{"compound": "amorphous indium-zinc oxide (5:1 In:Zn)", "system": "In atom (bonded to 5 O; 3.29 Å from the defect) at an O vacancy (charge 0; the missing O was bonded to 3 In and 1 Zn; nearest metals In at 1.8 Å, Zn at 2.4 Å, In at 2.6 Å, In at 2.7 Å and In at 3.0 Å)", "method": "r²SCAN", "remark": "such values missed their lab check, which had only other elements; a learned potential made the glass; it may ionize in a larger cell", "¹¹⁵In nuclear quadrupole coupling constant (C_Q) [MHz]": 202, "quadrupolar asymmetry": 0.79}
{"compound": "amorphous indium-zinc oxide (1:1 In:Zn)", "system": "In atom (bonded to 6 O; 3.82 Å from the defect) at an O vacancy holding two H (charge 0; as two H on metals; the missing O was bonded to 4 In; nearest metals In at 2.1 Å, In at 2.2 Å, In at 2.2 Å, In at 2.3 Å and Zn at 3.5 Å)", "method": "HSE06 on r2SCAN geometries", "remark": "such values missed their lab check, which had only other elements; a learned potential made the glass", "¹¹⁵In nuclear quadrupole coupling constant (C_Q) [MHz]": 143}
{"compound": "non-crystalline In–Ga–Zn oxide with [In]:[Ga]:[Zn] = 4:2:3", "system": "In atom (bonded to 6 O at 2.16 to 2.25 Å), defect-free, melt-quenched sample 6", "method": "LAK on r2SCAN geometries", "remark": "such values missed their lab check, which had only other elements; a learned potential made the glass", "¹¹⁵In nuclear quadrupole coupling constant (C_Q) [MHz]": -140}
{"compound": "amorphous In-Ga-Zn oxide (In:Ga:Zn = 2:2:1)", "system": "In atom (bonded to 6 O at 2.01 to 2.57 Å), defect-free, quenched sample 7", "method": "r²SCAN", "remark": "such values missed their lab check, which had only other elements; a learned potential made the glass", "¹¹⁵In nuclear quadrupole coupling constant (C_Q) [MHz]": -378, "quadrupolar asymmetry": 0.52}
{"compound": "low-density amorphous structure of InGaZnO4 at 5.24 grams per cubic centimetre", "system": "In atom (bonded to 5 O at 2.06 to 2.26 Å), defect-free, melt-quenched sample 2", "method": "LAK on r2SCAN geometries", "remark": "such values missed their lab check, which had only other elements; a learned potential made the glass", "¹¹⁵In nuclear quadrupole coupling constant (C_Q) [MHz]": 224}
{"compound": "non-crystalline In–Ga–Zn oxide with [In]:[Ga]:[Zn] = 2:1:2", "system": "In atom (bonded to 5 O; 3.84 Å from the defect) at an O vacancy holding two H (charge +2; as one H on metal and a hydroxyl; the missing O was bonded to 2 In and 2 Zn; nearest metals In at 2.2 Å, In at 2.6 Å, Zn at 2.7 Å, Zn at 3.0 Å and In at 3.8 Å)", "method": "LAK on r2SCAN geometries", "remark": "such values missed their lab check, which had only other elements; a learned potential made the glass; the structure isn't a minimum in HSE06", "¹¹⁵In nuclear quadrupole coupling constant (C_Q) [MHz]": 115}
{"compound": "non-crystalline In–Ga–Zn oxide with [In]:[Ga]:[Zn] = 4:1:1", "system": "In atom (bonded to 6 O; 3.54 Å from the defect) at an O vacancy holding one H (charge +1; as H on metal; the missing O was bonded to 2 In and 1 Ga; nearest metals In at 2.0 Å, In at 2.2 Å, Ga at 2.9 Å, In at 3.3 Å and In at 3.9 Å)", "method": "LAK on r2SCAN geometries", "remark": "such values missed their lab check, which had only other elements; a learned potential made the glass; includes a lasting rearrangement of the glass; the sign means little, as η is near 1", "¹¹⁵In nuclear quadrupole coupling constant (C_Q) [MHz]": 215}
{"compound": "amorphous In-Ga-Zn oxide (In:Ga:Zn = 1:2:1)", "system": "In atom (neighbours O at 2.06, 2.07, 2.17 and 2.29 Å; H at 1.77 Å; nearest metal Ga at 3.07 Å; 1.77 Å from the defect) at an O vacancy holding two H (charge 0; as two H on metals; the missing O was bonded to 3 In; nearest metals In at 2.1 Å, In at 2.1 Å, In at 2.1 Å, Ga at 3.2 Å and Zn at 3.7 Å)", "method": "LAK on r2SCAN geometries", "remark": "such values missed their lab check, which had only other elements; a learned potential made the glass", "¹¹⁵In nuclear quadrupole coupling constant (C_Q) [MHz]": -265, "quadrupolar asymmetry": 0.72}
{"compound": "non-crystalline In–Ga–Zn oxide with [In]:[Ga]:[Zn] = 1:3:2", "system": "In atom (neighbours O at 2.02, 2.08 and 2.11 Å; H at 1.82 Å; nearest metal Ga at 2.96 Å; 1.82 Å from the defect) at an O vacancy holding one H (charge +1; as H on metal; the missing O was bonded to 2 In, 1 Ga and 1 Zn; nearest metals In at 2.1 Å, In at 2.2 Å, Ga at 2.2 Å, Zn at 2.6 Å and Zn at 3.6 Å)", "method": "LAK on r2SCAN geometries", "remark": "such values missed their lab check, which had only other elements; a learned potential made the glass; the sign means little, as η is near 1", "¹¹⁵In nuclear quadrupole coupling constant (C_Q) [MHz]": 233, "quadrupolar asymmetry": 0.95}
{"compound": "non-crystalline In–Ga–Zn oxide with [In]:[Ga]:[Zn] = 2:1:1", "system": "In atom (bonded to 5 O; to 6 O without the defect; 2.60 Å from the defect) at interstitial H (charge -1; as H on metal; nearest metals Zn at 1.7 Å, In at 1.9 Å, In at 2.6 Å, Zn at 2.7 Å and In at 3.0 Å)", "method": "HSE06 on r2SCAN geometries", "remark": "such values missed their lab check, which had only other elements; a learned potential made the glass; usually not the lowest form at this charge", "¹¹⁵In nuclear quadrupole coupling constant (C_Q) [MHz]": -272}
{"compound": "amorphous In-Ga-Zn oxide (In:Ga:Zn = 5:1:3)", "system": "In atom (bonded to 5 O; 2.12 Å from the defect) at an O vacancy (charge +2; the missing O was bonded to 3 In; nearest metals In at 2.1 Å, In at 2.4 Å, In at 2.5 Å, Ga at 3.1 Å and Zn at 3.5 Å)", "method": "r²SCAN", "remark": "such values missed their lab check, which had only other elements; a learned potential made the glass", "¹¹⁵In nuclear quadrupole coupling constant (C_Q) [MHz]": -130, "quadrupolar asymmetry": 0.40}
{"compound": "non-crystalline In–Ga–Zn oxide with [In]:[Ga]:[Zn] = 3:1:2", "system": "In atom (bonded to 6 O at 2.13 to 2.35 Å), defect-free, melt-quenched sample 2", "method": "r2SCAN with semicore states", "remark": "such values missed their lab check, which had only other elements; a learned potential made the glass", "¹¹⁵In nuclear quadrupole coupling constant (C_Q) [MHz]": -159}
{"compound": "amorphous indium-gallium oxide (1:1 In:Ga)", "system": "In atom (bonded to 6 O; 3.24 Å from the defect) at interstitial H (charge -1; as H on metal; nearest metals Ga at 1.6 Å, Ga at 2.0 Å, Ga at 2.8 Å, In at 3.2 Å and In at 3.2 Å)", "method": "r²SCAN", "remark": "such values missed their lab check, which had only other elements; a learned potential made the glass; usually not the lowest form at this charge", "¹¹⁵In nuclear quadrupole coupling constant (C_Q) [MHz]": -243, "quadrupolar asymmetry": 0.42}
{"compound": "In2O3 in the amorphous phase", "system": "In atom (bonded to 5 O; 3.91 Å from the defect) at an O vacancy (charge +2; the missing O was bonded to 3 In; nearest metals In at 2.4 Å, In at 2.6 Å, In at 2.8 Å, In at 3.8 Å and In at 3.9 Å)", "method": "HSE06 on r2SCAN geometries", "remark": "such values missed their lab check, which had only other elements; a learned potential made the glass", "¹¹⁵In nuclear quadrupole coupling constant (C_Q) [MHz]": 255}
{"compound": "amorphous indium-gallium oxide (3:1 In:Ga)", "system": "In atom (bonded to 5 O; 2.56 Å from the defect) at an O vacancy holding one H (charge +1; as H on metal; the missing O was bonded to 4 In; nearest metals In at 2.0 Å, In at 2.4 Å, In at 2.5 Å, In at 2.6 Å and In at 3.2 Å)", "method": "HSE06 on r2SCAN geometries", "remark": "such values missed their lab check, which had only other elements; a learned potential made the glass", "¹¹⁵In nuclear quadrupole coupling constant (C_Q) [MHz]": -237}
{"compound": "amorphous In-Zn oxide (In:Zn = 1:2)", "system": "In atom (bonded to 5 O; 2.58 Å from the defect) at interstitial H (charge +1; as a hydroxyl; nearest metals Zn at 2.3 Å, In at 2.6 Å, In at 2.8 Å, In at 2.9 Å and Zn at 3.2 Å)", "method": "HSE06 on r2SCAN geometries", "remark": "such values missed their lab check, which had only other elements; a learned potential made the glass", "¹¹⁵In nuclear quadrupole coupling constant (C_Q) [MHz]": 214}